Computed values

HCOOH adsorbed on Ir(111) precovered with 1.9 hfac per nm², 1.61 nm² cell, hfac: hexafluoroacetylacetonate by RPBE//rev-vdW-DF2 (remark: the same calculation in rev-vdW-DF2 missed its lab check on clean surfaces; the clean surface's cell may differ in width) → change in adsorbate binding energy from the clean surface (positive = weakened, negative = strengthened) 0.18 eV
AlN, Y-C pair (Y$_{\mathrm{Al}}$–C$_{\mathrm{N}}$), charge 0, spin 1/2, about C3v symmetry, nucleus: N with 4 Al at 1.88 to 1.90 Å, 2.88 Å from the atom with the most spin, mean of 3 alike by r2SCAN on HSE06 geometries → e²Qq/h (¹⁴N) 0.15 MHz, atomic spin population (Voronoi partitioning) 0.048 electrons
a-InGaZnO$_4$, reaction Zn-O + HBr → Zn-Br + H-O of one molecule with one Zn-O bond, at one 1.97 Å bond picked for a low product, with the attacked Zn bonded to 4 O, and the leaving O to 2 Zn and 2 In at angles of 84°, 113° and 166° to the bond by r2SCAN+rVV10 (remark: a learned potential made the glass) → theoretical electronic gap of the cell at k = 0 before the gas molecule enters 1.43 eV
gaseous TeO2, name: tellurium dioxide by G0W0@ωB97X-D3(BJ)//ωB97X-D3(BJ) → binding energy of occupied level 1, counted from the highest, with levels of like energy grouped 11.0 eV